Crystal & Space group & Case & Functional & Remark & Result \\
\hline
amorphous gallium-zinc oxide (1:1 Ga:Zn) & - & Ga atom (bonded to 4 O; 3.21 Å from the defect) at interstitial H (charge -1; as H on metal; nearest metals Zn at 1.6 Å, Zn at 1.7 Å, Ga at 3.2 Å, Ga at 3.2 Å and Ga at 3.5 Å) & HSE06 on r²SCAN geometries & such values missed their lab check; a learned potential made the glass; usually not the lowest form at this charge; includes a lasting rearrangement of the glass & quadrupole coupling C_Q of ⁷¹Ga 14.3 MHz \\
initially bare (100) surface of ZrN after replacing 2.4 N per nm² with 3 Cl each & - & removal of one surface atom as ZrCl4(g), 0.84 nm² cell & RPBE//r²SCAN+rVV10 & not checked against measurements; an upper bound & removal energy (at the easiest site found, with any ligands taken from the surface) 2.95 eV \\
elementary step H$_{2}$* → 2 H* on the Si-terminated (111) surface of CoSi$_{2}$ bearing 9.9 preadsorbed Cl per nm² & - & 1.12 nm² cell & harmonic transition-state theory on optB88-vdW//rev-vdW-DF2 & the same calculation in rev-vdW-DF2 missed its lab check on clean surfaces' barriers; the surface itself rearranges; the layer rearranges into a lower form than its reference; the layer has a lower arrangement that the search missed; the barrier may be too high, as the path starts above the reactants' lowest state; counts from the reactant's rearranged layer; the top may be too high, as its layer is in a higher form than the reactant's; may include a further rebuilding of the surface; DFT didn't follow the whole path & log10 of the forward rate constant in s⁻¹ (200 °C) -6.1; log10 of the forward rate constant in s⁻¹ (300 °C) -3.2; log10 of the forward rate constant in s⁻¹ (400 °C) -1.1 \\
amorphous 3:2:1 indium-gallium-zinc oxide & - & Ga atom (bonded to 6 O; 3.74 Å from the defect) at an O vacancy holding one H (charge -1; as H on metal; the missing O was bonded to 2 In, 1 Ga and 1 Zn; nearest metals Ga at 1.9 Å, Zn at 2.1 Å, In at 2.2 Å, In at 2.4 Å and In at 3.6 Å) & r2SCAN & such values missed their lab check; a learned potential made the glass; it may ionize in a larger cell; metals trap two of the electrons, and in HSE06 such forms are almost never as stable as charge +1 & quadrupole coupling C_Q of ⁷¹Ga 14.6 MHz; field-gradient asymmetry η 0.78 \\
amorphous SiO2 with 4.1 OH per nm² & - & C atom (in C2H6NZr; bonded to 3 H and N; one of 2 alike) of the adsorbed product of the step O-H* + (O)2Zr(NMe2)2* → (O)3Zr(NMe2)* + HNMe2 (earlier: Zr(NMe2)4 binds at O-H and loses NMe2 as HNMe2, then the grafted group loses NMe2 as HNMe2 to another O-H), coverage 0.69 per nm² & HSE06 ΔSCF on r²SCAN+rVV10 geometries & not checked against measurements; one small patch, and a learned potential made the glass; the surface is metastable, as it has a lower form; the product may have lower forms & core-level C 1s binding-energy shift (relative to C bonded to 3 H and N in gaseous Zr(NMe2)4, a mean over 8 such atoms) 0.57 eV \\
amorphous In-Ga oxide (In:Ga = 1:2) & - & In atom (bonded to 5 O; 3.82 Å from the defect) at an O vacancy holding one H (charge +1; as H on metal; the missing O was bonded to 3 In and 1 Ga; nearest metals Ga at 1.9 Å, In at 2.1 Å, In at 2.3 Å, In at 2.7 Å and In at 3.6 Å) & r2SCAN & such values missed their lab check, which had only other elements; a learned potential made the glass & quadrupole coupling C_Q of ¹¹⁵In -64 MHz; field-gradient asymmetry η 0.80 \\
monoclinic P21/c HfO$_{2}$ (001) film sandwiched between short-circuited Ir(110) electrodes & - & 8 cation planes thick, clamped to the polar phase's lattice, twofold axis a along the polar phase's long axis, fcc Ir strained to fit the film, abrupt single-domain model & PBEsol with a finer k-mesh on r²SCAN+rVV10 geometries & the same calculation in HSE06 missed its lab check & electron barrier (mean of both interfaces) 1.77 eV; hole barrier (mean of both interfaces) 2.29 eV \\
ligand exchange reaction [In(H$_{2}$O)$_{6}$]³⁺ + CN⁻ → [In(CN)(H$_{2}$O)$_{5}$]²⁺ + H$_{2}$O in water & - & ligand, in any protonation state: cyanide & r²SCAN-D4/SMD//B3LYP-D4 with 12 explicit outer waters & the same calculation in ωB97M-V/SMD missed its lab check; the method's mean absolute error on like measurements is 2.9 log units & log10 of the binding constant at 25 °C 8.3 \\
amorphous gallium-zinc oxide (1:2 Ga:Zn) & - & Zn atom (neighbours O at 1.91, 1.97, 2.00 and 2.13 Å; nearest metal Zn at 2.86 Å; 3.69 Å from the defect) at an O vacancy (charge +2; the missing O was bonded to 1 Ga and 3 Zn; nearest metals Zn at 2.3 Å, Zn at 2.8 Å, Zn at 3.3 Å, Zn at 3.3 Å and Zn at 3.6 Å) & HSE06 ΔSCF on r²SCAN geometries & not checked against measurements; a learned potential made the glass; includes a lasting rearrangement of the glass; without the cell's charged background, about 0.2 eV higher per unit of positive charge & core-level Zn 2p binding-energy shift (relative to its element's mean in the defect-free film) -0.52 eV \\
4H-SiC & - & gallium–magnesium defect pair (Ga$_{Si}$–Mg$_{Si}$), 4H polytype, charge -1, spin 1, on the hexagonal site of Si and the quasi-cubic site of Si, about C1 symmetry, nucleus: Si with 4 C at 1.85 to 1.89 Å, 5.02 Å from the atom with the most spin & HSE06 & the ground state is unsure; the isotropic part lacks core polarization & principal ²⁹Si hyperfine value (smallest in size) 14.1 MHz; principal ²⁹Si hyperfine value (middle in size) 14.3 MHz; principal ²⁹Si hyperfine value (largest in size) 14.9 MHz \\
silicon vacancy (V_Si) in the vicinity of the Si(111)-SiO$_{2}$ interface & - & 8.0 Å into the Si from interface 1, at a site bonded to 4 Si & HSE06 & one site in one model; a metastable level; a nearby site is lower; a lower state of another sort isn't counted; this method missed its lab check; includes rebonding & vertical level above valence band of Si (charge -1 to -2) 1.36 eV; relaxation energy after the vertical transition (charge -1 to -2) 0.54 eV; vertical level above valence band of Si (charge -2 to -1) 0.67 eV; relaxation energy after the vertical transition (charge -2 to -1) 0.16 eV; mass-weighted displacement ΔQ between the charge states (-1/-2) 7.9 amu^½ Å \\
glassy GeS$_{2}$ & - & reaction S-S + CH3OH → S-OCH3 + H-S of one molecule with one S-S bond, at one 2.05 Å bond picked as typical, with the attacked S bonded to 1 S and 1 Ge, and the leaving S to 1 S and 1 Ge at an angle of 101° to the bond & r²SCAN on r²SCAN+rVV10 geometries & not checked against measurements; a learned potential made the glass & energy of the molecule beside the bond before it reacts (relative to the free gas and the empty glass) 0.08 eV \\
Pca2₁ Hf$_{0.5}$Zr$_{0.5}$O$_{2}$ & - & (011) film at 0% biaxial strain, one quasi-random Hf16Zr16O64 cell & r²SCAN+rVV10 & - & mean polar displacement of the anions from their fluorite sites 0.287 Å \\
m-HfO$_{2}$ & - & magnesium–sulfur defect pair (Mg$_{Hf}$–S$_{O}$), charge +4, at a 3-fold site of O, C1 symmetry, local vibrational mode: the 2nd highest of 2 & r2SCAN & its lab check passed, but had no case like this & harmonic wavenumber 995 cm-1; harmonic wavenumber (³⁴S in place of ³²S at the defect's S) 988 cm-1 \\
SiH2CH3 adsorbed on Ru/Si-terminated CsCl-type RuSi(110) precovered with 3.1 PF3 per nm² & - & 0.97 nm² cell & r²SCAN+rVV10//rev-vdW-DF2 & the same calculation in rev-vdW-DF2 missed its lab check on clean surfaces & formation energy (against CH4(g), SiH4(g) and H2(g)) -1.06 eV; change in adsorption energy from the clean surface (positive if weaker) 0.20 eV \\
hydroxylated monoclinic ZrO$_{2}$($\bar{1}$11) surface (4.5 bridging OH/nm²) & - & F atom (bonded to B, and to Zr of the surface; accepting an H bond from O; one of 2 alike) of intact adsorbed BF3, coverage 0.75 per nm² & PBEsol ΔSCF on r²SCAN+rVV10 geometries & its lab check passed, but had no case like this; a bond of the surface opens & core-level F 1s binding energy (from the vacuum level of the adsorbate-free surface, calibrated to one measured line) 691.07 eV \\
Ge vacancy near the interface in a HfO$_{2}$/SiO$_{2}$/Si$_{0.75}$Ge$_{0.25}$(001) stack, Si$_{0.75}$Ge$_{0.25}$ strained to Si & - & 1.7 Å into the Si0.75Ge0.25 from interface 4, the lower (001) face of Si0.75Ge0.25 against SiO2, at a site bonded to 4 Si, Fermi level at the VBM of Si0.75Ge0.25, against Ge & r2SCAN & one site in one model; includes a wider rearrangement of the stack; the defect moves or rebonds away from this site; not checked against measurements & formation energy (charge 0) 1.12 eV; formation energy (charge -1) 2.08 eV \\
β-phase Si$_{3}$N$_{4}$ (10$\bar{1}$0) surface functionalized with NH$_{2}$ at 4.5 groups/nm² and NH at 4.5 groups/nm² & - & etch step (*N)2SiF2 + HF(g) + H2O(g) → (*N)SiF3 + *NH + H2O(g) (HF breaking the Si-N back bond, with H2O as the proton's relay; once the site has reacted with 1 HF), 1.32 nm² cell & RPBE//r²SCAN+rVV10 & not checked against measurements & co-adsorption energy of both molecules before reaction (negative if bound) -0.66 eV; reaction energy (from the separated reactants to the separated products) -0.68 eV; reaction energy (from the separated reactants to the adsorbed products, before desorption) -0.94 eV; desorption energy of the gaseous product 0.26 eV \\
amorphous indium-zinc oxide (2:1 In:Zn) & - & O atom (bonded to 3 In and 1 Zn; 3.17 Å from the defect) at an O vacancy with one H 3.3 Å away (charge -1; as H on metal; the missing O was bonded to 3 In and 1 Zn; the metals nearest to the vacant site are In at 1.8 Å, In at 1.9 Å, In at 2.0 Å, In at 3.4 Å and In at 3.5 Å) & LAK on r²SCAN geometries & such values missed their lab check; a learned potential made the glass; metals trap two of the electrons, and in HSE06 such forms are almost never as stable as charge +1; the sign means little, as η is near 1 & quadrupole coupling C_Q of ¹⁷O 3.72 MHz \\
reaction H$_{2}$O* → OH* + H* on Ru(10$\bar{1}$5) precovered with 1.2 DMPD per nm² & - & 1.69 nm² cell, dmpd: 2,4-dimethylpentadienyl & RPBE//rev-vdW-DF2 & the clean surface's cell may differ in width & energy of the transition state less that on the clean surface, both relative to the gas 0.09 eV \\
IrSi & Pnma, orthorhombic & titanium impurity atoms dissolved, rich limits set by the pure elements or spontaneous vacancies, ignoring other compounds & PBEsol on r²SCAN geometries & not checked against measurements & equilibrium activation energy of diffusion as an interstitial, from its most stable site (Ir-rich) 3.27 eV; equilibrium activation energy of diffusion as an interstitial, from its most stable site (Si-rich) 3.99 eV \\
additional C atom in a-MoN & - & in one cell, at the highest saddle of the easiest endless path, with nearby atoms N 1.95, N 1.97, Mo 2.01, Mo 2.10, Mo 2.15 Å away, without zero-point energy & r2SCAN & not checked against measurements; a most stable site has a host atom moved to another place, and a lower one may have been missed; for H in metallic glasses such barriers are mostly above the measured ones; a learned potential made the glass & activation energy of diffusion 3.42 eV \\
α-Al$_{2}$O$_{3}$ & - & magnesium–copper defect pair (Mg$_{Al}$–Cu$_{i}$), charge -1, spin 1/2, about C3 symmetry & PBEsol on HSE06 geometries & this charge is never the stable one & net spin on all the Al atoms 0.30 electrons; net spin on all the Cu atoms 0.19 electrons; net spin on all the Mg atoms 0.00 electrons; net spin on all the O atoms 0.50 electrons \\
rocksalt MgO with 4 Mg replaced by Be in a supercell of 16 formula units & - & one quasi-random cell, (001) film clamped to the lattice of TiN, space group P1, pseudocubic axes a ≤ b & r²SCAN+rVV10 & this method missed its lab check; the film keeps a shear from its dopants' order; r2SCAN+rVV10 missed a lab check of how strain shifts anatase's soft mode & soft-mode share of the ionic permittivity along b 0.11; soft-mode share of the ionic permittivity along c 0.07 \\